{"formula": "ferroelectric LiNbO3", "case": "neutral missing Nb atom (v(Nb)), 40-atom supercell", "expt.": "undoped LiNbO3 (trigonal, R3c): band gap = 4.0 eV", "xc": "HSE06", "remark": "doubtful: the run may have ended in a false, metastable or unconverged electronic or spin state", "theoretical widest gap near the Fermi level [eV]": 1.627, "theoretical gap between filled and empty levels [eV]": 0.118, "net spin moment of the cell [μB]": 1, "largest spin moment on one atom [μB]": 0.532}
{"formula": "ordered Cd0.5Hg0.5S", "sg": "Pmm2", "case": "As atom occupying a S lattice site (As(S)) (site 2 of 6), with 16.7% arsenic", "xc": "PBE", "lattice constant a [Å]": 4.185, "lattice constant b [Å]": 4.176, "lattice constant c [Å]": 18.52, "mean distance from the doped site to its 4 nearest neighbours [Å]": 2.665, "change in volume per atom [%]": 1.577}
{"formula": "SnGeSeTe", "sg": "R3m", "case": "neutral Sn vacancy, 28-atom cell, from the pure elements", "xc": "PBEsol", "remark": "doubtful", "formation energy [eV]": 1.04}
{"formula": "RhNiAl2", "sg": "P4/mmm", "xc": "PBE", "elastic constant C13 [GPa]": 149.3, "elastic constant C33 [GPa]": 225.6, "elastic constant C44 [GPa]": 112.5, "Poisson's ratio (Hill average)": 0.307, "longitudinal speed of sound in a polycrystal [km/s]": 6.339, "transverse speed of sound in a polycrystal [km/s]": 3.348}
{"formula": "CuSnO2", "sg": "P4mm", "case": "atomically thin sheet, layer count 3", "xc": "rev-vdW-DF2", "remark": "doubtful", "cleavage energy [J/m2]": 0.34}
{"formula": "rock-salt SnTe", "sg": "Fm-3m", "case": "neutral Te vacancy, 32-atom cell, Sn-rich", "xc": "r2SCAN", "remark": "doubtful", "formation energy [eV]": 1.26}
{"formula": "Si4CGe3", "sg": "R3m", "case": "Co atom occupying a Si lattice site (Co(Si)) (next to 1 C), on 1 of 16 sublattice sites", "xc": "r2SCAN", "substitution energy [eV]": 1.36}
{"formula": "ordered GaP0.8As0.2", "sg": "Cm", "case": "(010) surface plane, 5.8 Å thick film", "xc": "HSE06@PBE", "electron affinity [eV]": 4.74}
{"formula": "La4S5O", "sg": "Cm", "xc": "PBE", "lattice constant a [Å]": 17.10, "lattice constant b [Å]": 4.284, "lattice constant c [Å]": 7.790, "density [g/cm³]": 4.719, "mean distance to the nearest neighbour [Å]": 2.682, "β of the conventional cell [°]": 115.5}
{"formula": "ordered Ge0.25Si0.75O2", "sg": "Immm", "case": "Fe atom occupying a Si lattice site (Fe(Si)) (site 2 of 2), on 1 of 9 sublattice sites", "xc": "r2SCAN", "remark": "doubtful: it includes the strain energy of another functional's geometry", "substitution energy [eV]": 4.63}
{"formula": "FeNiB2", "sg": "Pmn21", "case": "(010) surface plane, 10.2 Å thick film", "xc": "BLYP", "work function [eV]": 3.98}
{"formula": "ordered Sn0.5Ge0.5S0.5Se0.5", "sg": "P21/m", "case": "atomically thin sheet, layer count 2", "xc": "rev-vdW-DF2", "theoretical band gap [eV]": 0.90}
{"formula": "BiSbTe3", "sg": "R3m", "case": "atomically thin sheet, 1-layer", "xc": "PET-OMAD-S+D3(BJ) (machine-learned potential)", "cleavage energy [J/m2]": 0.75}
{"formula": "ordered WS1.5Se0.5", "sg": "P2/m", "case": "atomically thin sheet, 1-layer", "xc": "rev-vdW-DF2", "remark": "doubtful", "electron affinity [eV]": 4.14}
{"formula": "NaInS2", "sg": "R-3m", "case": "(11-20) surface plane, 5.7 Å thick film", "xc": "PBEsol", "ionization energy [eV]": 4.92}
{"formula": "GaS", "case": "Sb atom occupying a S lattice site (Sb(S)) in a sheet, on 1 of 18 sublattice sites", "xc": "PBE", "substitution energy [eV]": 2.54}